Computed values

reaction Mo(CH3C(O)CC(CH3)O)(acac)2* → Mo(acac)2* + CH3C(O)CC(CH3)O* on Mo(110), acac: acetylacetonate
functional: harmonic transition-state theory on optB88-vdW//rev-vdW-DF2
remark: the same calculation in rev-vdW-DF2 missed its lab check on barriers
log₁₀ of the forward rate constant kf (s⁻¹) at 200 °C: 6.6
log₁₀ of the forward rate constant kf (s⁻¹) at 300 °C: 7.8
log₁₀ of the forward rate constant kf (s⁻¹) at 400 °C: 8.6
log10 kb (s⁻¹ per site, unit coverages) at 300 °C: -3.4

decomposition of surface-bound cyclo[C(C(CH2)(CH3))CHCHC(CH3)CHCH] to adsorbed cyclo[C(C(CH2)2)CHCHC(CH3)CHCH] and adsorbed H over Ru(10-15)
functional: harmonic transition-state theory on r²SCAN+rVV10//rev-vdW-DF2
remark: the same calculation in rev-vdW-DF2 missed its lab check on barriers
log₁₀ of the forward rate constant kf (s⁻¹) at 200 °C: 10.6
log₁₀ of the forward rate constant kf (s⁻¹) at 300 °C: 10.9
log₁₀ of the forward rate constant kf (s⁻¹) at 400 °C: 11.2
log10 kb (s⁻¹ per site, unit coverages) at 300 °C: 5.3
log10 of the fraction of gas-phase collisions with the surface that lead to reaction at 300 °C: 0.0